Calculated properties

compound & case & method & remark & static relative permittivity ε$_{r}$ (lowest principal value) & middle eigenvalue of ε$_{static}$ & largest principal static dielectric constant \\
\hline
rutile TiO2 with 1 Er for Ti and 1 interstitial H in 16 formula units & lowest arrangement found, stress-free, space group P1, the ideal rutile cell's axes a ≤ b, single domain at 0 K and fixed strain & r2SCAN+rVV10 with PBEsol's Born charges and ε∞ & this method missed its lab check; the rutile cell can't hold a distortion that may lower it; the cell is polar, so this may be a frozen ferroelectric's response; undoped rutile TiO2 comes out much too soft & 166 & 218 & 306 \\
perovskite KTaO$_{3}$:Nb (6 Nb_Ta per 8 f.u.) & one SQS cell, no residual stress, Cm, pseudocubic axes a ≤ b ≤ c, single domain, 0 K, strain held fixed & LDA & the same calculation in r2SCAN+rVV10 missed its lab check; functionals disagree over twofold along one direction; the cell is polar, so this may be a frozen ferroelectric's response; one mode may be slightly unstable; the soft mode is very sensitive to the pseudopotentials & 70.5 & 138 & 179 \\